Simulation summary

When an O atom (bonded to 2 In and 1 Ga; 3.09 Å from the defect) at an O vacancy holding one H (charge +1; as H on metal; the missing O was bonded to 3 In and 1 Zn; nearest metals Zn at 1.8 Å, In at 2.2 Å, In at 2.3 Å, In at 2.5 Å and Zn at 3.0 Å) in am-InGaZnO4 is calculated with DFT (r2SCAN) (remark: not checked against measurements; a learned potential made the glass; without the cell's charged background, about 0.2 eV higher per unit of positive charge; with the core hole its sign may differ), the O 1s binding energy shift in the initial-state approximation, relative to the O mean in the pristine film is 0.20 eV and the initial-state contribution to the O 1s binding energy shift, referenced to the same atom with no defect present is 0.30 eV.